Calculated properties

Calculations on orthorhombic Ag3Cu3Sn2 (space group Pmm2, No. 25) with PBEsol yield a distance from silver to the furthest atom in its first coordination sphere of 3.014 angstrom.